Within r²SCAN, an O atom (bonded to 2 Ga and 1 Zn; 3.30 Å from the defect) at interstitial H (charge -1; as H on metal; nearest metals Zn at 1.6 Å, In at 2.0 Å, Ga at 2.9 Å, Ga at 3.1 Å and In at 3.3 Å) in amorphous InGaZnO4 of low density (5.24 g/cm³) (remark: such values missed their lab check; a learned potential made the glass; usually not the lowest form at this charge) is found to have a ¹⁷O quadrupolar coupling constant C_Q of 5.71 MHz and an electric-field-gradient (EFG) asymmetry η of 0.34.